First-principles data

We ran DFT (r2SCAN) on HScSe [P-6m2, No. 187] and found that its Sc–H nearest-neighbor distance is 2.08 Å and its Sc–Se nearest-neighbor distance is 2.79 Å.
We ran DFT (r2SCAN) on AlCuF6Tl [C2, No. 5] and found that its Al–F nearest-neighbor distance is 1.79 Å, its Cu–F nearest-neighbor distance is 1.90 Å and its Tl–F nearest-neighbor distance is 2.76 Å.
We ran DFT (r2SCAN) on CaRh2Sn [P4/mmm] and found that its Ca–Rh nearest-neighbor distance is 2.83 Å and its Rh–Sn nearest-neighbor distance is 2.83 Å.
We ran r²SCAN+rVV10 on Ca4ISbTe2 [I4/mmm, No. 139] and found that its Ca–Sb nearest-neighbor distance is 3.02 Å, its Ca–I nearest-neighbor distance is 3.17 Å and its Ca–Te nearest-neighbor distance is 3.18 Å.
When AsBi3O7 [C2221, No. 20] is calculated with DFT (r2SCAN), the As–O nearest-neighbor distance is 1.80 Å and the Bi–O nearest-neighbor distance is 2.27 Å.
We ran DFT (r2SCAN) on Na3Np2TcN6 [C2/m] and found that its Np–N nearest-neighbor distance is 2.12 Å, its Tc–N nearest-neighbor distance is 2.12 Å and its Na–N nearest-neighbor distance is 2.52 Å.
We ran r²SCAN+U on Am2O7SrTi2 [I4/mmm, No. 139] and found that its Ti–O nearest-neighbor distance is 1.96 Å, its Am–O nearest-neighbor distance is 2.38 Å and its Sr–O nearest-neighbor distance is 2.77 Å.
When Ba2CrS6U [C2/m, No. 12] is calculated with DFT (r2SCAN), the Cr–S nearest-neighbor distance is 2.40 Å, the U–S nearest-neighbor distance is 2.58 Å and the Ba–S nearest-neighbor distance is 3.17 Å.